Task: estimate the DFT-HSE06 result for a $\mathrm{W_{Al}}$ center in cubic ordered In$_{0.25}$Al$_{0.75}$As (P$\bar{4}$3m, #215) (ordered phase of the alloy) (remark: spin-orbit coupling matters here, and is left out; less sure for a partly filled d or f shell).
Answer: donor level (+/0) above E$_{v}$ 1.14 eV, donor level (+/0) below E$_{c}$ 1.01 eV, acceptor level (0/-) above E$_{v}$ 1.78 eV and acceptor level (0/-) below E$_{c}$ 0.37 eV

Q: What does r²SCAN with HSE06 band edges give for a $\mathrm{Re_{Be}}$ center in wurtzite BeO (P6$_{3}$mc, #186) (remark: spin-orbit coupling matters here, and is left out; less sure for a partly filled d or f shell; an unsure finite-size correction; the carriers may be the host's own; a charge may not be stable; the host's gap may be too narrow)?
A: The transition level (4+/3+) above E$_{v}$ is 0.41 eV and the transition level (4+/3+) below E$_{c}$ is 9.15 eV.

Q: What does DFT-HSE06 give for $\mathrm{Hf_{La}}$–$\mathrm{Y_{La}}$ in A-type La$_{2}$O$_{3}$ (energetically preferred configuration in each charge state) (remark: its two charges lie on unlike sites or axes; not checked against measurements)?
A: The donor level (+/0) above E$_{v}$ is 4.85 eV, the shift per unit pressure of the (+1/0) defect level measured from the valence band edge, E$_{T}$ − E$_{V}$ is 32 meV/GPa and the pressure dependence of the (+1/0) level depth below E$_{C}$, d(E$_{C}$ − E$_{T}$)/dP is -27 meV/GPa.

Q: What does r²SCAN+rVV10 on r²SCAN geometries give for an extra Sb atom in phosphosilicate glass with one P to eight Si (mean over cells' lowest sites) (remark: not checked against measurements; the glass is a bond-switching model)?
A: The triple donor level (3+/2+) above E$_{v}$ is 0.81 eV, the double donor level (2+/+) above E$_{v}$ is 1.68 eV, the donor level (+/0) above E$_{v}$ is 2.92 eV and the acceptor level (0/-) above E$_{v}$ is 4.12 eV.

Task: estimate the DD-r²SCAN result for S on P's site next to a vacancy of In in zinc-blende InP (F-43m) (in its lowest form at each charge).
Answer: double acceptor level (-/2-) above E$_{v}$ 0.73 eV, shift per unit pressure of the (-1/-2) defect level measured from the valence band edge, E$_{T}$ − E$_{V}$ -28 meV/GPa and pressure dependence of the (-1/-2) level depth below E$_{C}$, d(E$_{C}$ − E$_{T}$)/dP 116 meV/GPa

Task: estimate the DD-RSH-CAM result for a $\mathrm{Mn_{i}}$ center in ordered Hf$_{0.5}$Zr$_{0.5}$O$_{2}$ (Cmmm, #65) (remark: a lower state may be missing; less sure for a partly filled d or f shell; this method missed its lab check).
Answer: donor level (+/0) above E$_{v}$ 5.76 eV, donor level (+/0) below E$_{c}$ 0.77 eV, acceptor level (0/-) above E$_{v}$ 6.16 eV and acceptor level (0/-) below E$_{c}$ 0.36 eV

Task: estimate the r²SCAN with HSE06 band edges result for interstitial W in ZrSiO4 (I41/amd) (remark: a lower state may be missing; spin-orbit coupling matters here, and is left out; less sure for a partly filled d or f shell; an unsure finite-size correction; a charge may not be stable; the host's gap may be too narrow).
Answer: transition level (5+/4+) above E$_{v}$ 2.47 eV, transition level (5+/4+) below E$_{c}$ 3.98 eV, transition level (4+/3+) above E$_{v}$ 2.67 eV and transition level (4+/3+) below E$_{c}$ 3.78 eV

Task: estimate the DFT-HSE06 result for a $\mathrm{Pd_{Al}}$ center in cubic ordered In$_{0.25}$Al$_{0.75}$P (P$\bar{4}$3m, #215) (ordered phase of the alloy) (remark: less sure for a partly filled d or f shell; the host's gap may be too narrow).
Answer: donor level (+/0) above E$_{v}$ 0.53 eV, donor level (+/0) below E$_{c}$ 1.88 eV, acceptor level (0/-) above E$_{v}$ 1.03 eV, acceptor level (0/-) below E$_{c}$ 1.37 eV, double acceptor level (-/2-) above E$_{v}$ 1.83 eV and double acceptor level (-/2-) below E$_{c}$ 0.57 eV